Simulation summary

With r2SCAN meta-GGA, we obtain for As1 Cr2 Ge1 O8 [Imm2] a maximum local magnetic moment of 2.14 μB, a magnetization of 0.00 T and a min(E_non-FM) − EFM of -7 meV per magnetic atom.

With HSE06 hybrid DFT, we obtain for Cs2 F6 Ga1 In1 [Fm-3m] a theoretical band gap of 4.83 eV.

Calculations on Eu2CrTaO6 [Pn-3] with r2SCAN+U yield a formation energy per atom of -3.17 eV/atom.

Calculations on Co2 F7 Fr1 [P4/mmm] with r2SCAN+U yield a theoretical Eg^dir of 2.48 eV.

Calculations on W5Os9Ga2B4 [Cmmm] with r2SCAN meta-GGA yield a theoretical band gap of 0.00 eV.

With r2SCAN meta-GGA, we obtain for Na1 Sb1 Se2 [Cc] a V/N of 28.3 Å^3/atom.

With r2SCAN+rVV10, we obtain for FeCl3 (iron trichloride) [C2/m] a mass density of 2.90 g/cm³, a decomposition energy ΔEd (compound minus competing phases) of 41 meV atom⁻¹ and a cohesive energy Ec of 3.33 eV/atom. In the lab, FeCl3 (R-3) shows a density of 2.898 g/cm³ (298 K) and a cohesive energy of 277 kcal/mol (298 K).

With r2SCAN meta-GGA, we obtain for Fe1 Mn1 Ni8 Sc2 [P-4m2] a magnetic moment of 0.85 Bohr magnetons per atom.